First-principles data

| Formula | System | Theory | Remark | Result |
|---|---|---|---|---|
| amorphous gallium-zinc oxide (2:1 Ga:Zn) | Ga atom (bonded to 4 O at 1.80 to 1.87 Å), quenched structure 4, no defects | DFT-r2SCAN | such values missed their lab check; a learned potential made the glass | ⁷¹Ga C_Q 13.4 MHz; asymmetry parameter η of the electric field gradient tensor 0.74 |
| the gas-phase ligand exchange SiH2(OCH3)2 + BH3 → SiH3OCH3 + BH2OCH3 | - | ωB97X-D3(BJ) | - | molar activation entropy from infinitely separated reactants along the singlet reaction path at 1 bar and 298 K -163.8 J/(mol K); ΔE_ZPE (singlet TS minus separated reactants) 16.5 kJ mol⁻¹ |
| OH-terminated α-Al2O3(0001) with 15.3 bridging OH nm⁻² | band of the bend of CH bonded to two C and Ru (the 4th highest in wavenumber of 5 such; 2 modes per cell) at the reacting site after the step O-H* + Ru(EtCp)2 → O-Ru(EtCp)* + EtCpH, 1.4 nm² supercell | r2SCAN+rVV10 | such values missed their lab check in r2SCAN+rVV10; the product may have lower forms | intensity-weighted mean harmonic frequency 894 cm-1 |
| monoclinic (P21/c) HfO2 with Y on 9.38% of the cation sites and V on 9.38% of the cation sites | stress-free, one quasi-random Hf26Y3V3O64 cell | DFT (LDA) | not checked against measurements | calculated energy gap (counting any defect levels) 1.80 eV |
| cluster of 5 Mn atoms on the bare TaC(100) surface | most stable configuration found, no reaction with the surface | RPBE | the same calculation in r2SCAN+rVV10 missed its lab check | energy gain per atom on clustering of isolated adatoms (positive if clustering is favourable) 0.84 eV; reaction energy for cluster(N) → cluster(N−1) + isolated adatom, all adsorbed 1.09 eV; binding energy per atom relative to free atoms (positive = bound) 2.53 eV; energy to split into supported clusters of 3 and 2 atoms 1.55 eV |
| cassiterite (SnO2) | substitutional Co on the Sn site (Co_Sn), most stable configuration of each charge state | DFT-r2SCAN | the supercell may bias an open shell's anisotropy; not checked against measurements | lowest principal value of the elastic dipole tensor for q = -1, E_F = E_VBM (positive = expansive) -5.7 eV; middle principal elastic dipole moment at charge -1, Fermi level at VBM (sign convention: positive expands the crystal) -4.9 eV; P_1 in the -1 charge state for E_F = E_v (elastic dipole principal values ordered P_1 ≥ P_2 ≥ P_3, positive for dilatation of the crystal) -3.7 eV |
| a Si vacancy with added H near the interface of nitrided SiO2 on 4H-SiC(11-20) | 2.2 Å into the 4H-SiC from interface 1 | DFT-r2SCAN | one site in one model; not checked against measurements | E_bind of H (isolated-atom reference, positive = stable against loss of the atom), same charge -2 with and without the atom 4.30 eV |
| amorphous InGaZnO4 with 6.9 OH per nm² | band of the O-H stretch of weakly hydrogen-bonded OH bonded to Ga and W (one mode per cell) at the reacting site before the step O-H* + O-WF5* → (O)2WF4* + HF (earlier: WF6 binds at O-H and loses F as HF), 1.2 nm² cell | DFT-PBEsol | such values missed their lab check in r2SCAN+rVV10; one small patch, and a learned potential made the glass | harm. freq. 3515 cm-1 |